First-principles data

According to PBEsol, a Pd-for-Co substitution (Pd_{Co}) in Ta₂Co [I4/mcm, #140] (1 in 8) has a substitutional energy of 0.48 eV.

According to r²SCAN, a Ga-for-Al substitution (Ga_{Al}) (site 3 of 3) in MnCo₃Al₂ [P-3m1, #164] (1 in 12) (remark: doubtful) has a density of states N(E) averaged over approximately E_F ± 0.4 eV of 0.514 states/eV per atom, a spin polarization ratio near the Fermi energy of 32.65 %, a total spin moment m_s of the cell of 27.13 μB and a largest local magnetic moment (spin contribution) of 3.201 μB.

According to OFR2, a neutral Pt-on-Cu antisite defect (Pt_{Cu}) in MoPt₉Cu₂ [P4/mmm, #123] (48-atom cell, from the pure elements) (remark: doubtful: it includes the strain energy of another functional's geometry) has an energy of formation of 0.49 eV.

At the PBEsol level, Zr₁₀Ga₂CdIn₃ [Fmm2, #42] shows a cell volume per atom of 20.8 Å^3/atom.

According to HSE06, the (11-20) surface of CsCaSbCl₆ [P312, #149] (14.0 Å film) has a calculated smallest valence-to-conduction band gap at the same k-point of 4.246 eV.

According to r²SCAN, a neutral H interstitial (Hᵢ) in Zn₃STe₂ [P6₃mc, #186] (36-atom cell, from the pure elements) has an energy of formation of 1.53 eV.

According to r²SCAN, Co₃Ni [I4/mmm, #139] has a density of states N(E) averaged over approximately E_F ± 0.4 eV of 0.817 states/eV per atom, a spin polarization ratio near the Fermi energy of -68.15 % and a largest local magnetic moment (spin contribution) of 1.975 μB.

According to EV93, a (110) film of MoMnAs (about 8 Å thick (on the ordered crystal's own axes)) has a largest local magnetic moment (spin contribution) of 1.703 μB.

According to HISS, the (001) surface of Ba₄PdAu [C2/c, #15] (9.5 Å film) has a calculated band gap of 0.00 eV.

At the r²SCAN level, CsAsH₂ [Cm, #8] shows a calculated band gap of 2.24 eV.

According to MS-PBEl, the (0001) surface of PtPd3Bi8 [R-3] (11.7 Å film) has a density of states N(E) averaged over approximately E_F ± 0.2 eV of 0.445 states/eV per atom.

At the optB88-vdW+U level, MgMn₂O₄ [Fddd, #70] shows a largest local magnetic moment (spin contribution) of 3.789 μB.

At the r²SCAN level, a neutral B interstitial (Bᵢ) in Ba₆GaSb₂ [P31m, #157] (27-atom cell) shows a largest atomic shift in the host crystal of 0.388 angstrom.

At the MACE-MPA-0 (machine-learned potential) level, V substituting for Ti (12-fold site) in Ti3B2 [P4/mbm] (1 in 18) shows a substitutional energy of -0.27 eV.

According to PBEsol+DMFT, the (11-20) surface of MnMoP₂ [P6₃/mmc, #194] (4.8 Å film) has a maximum PM-phase persistent d-shell moment of 2.563 μB and a largest instantaneous d-shell moment m_inst of 2.949 μB.

According to HSE06, a Ga-for-Si substitution (Ga_{Si}) (site 5 of 5) in triclinic CaSi₂O₅ (1 in 8) has a substitutional energy of 5.30 eV.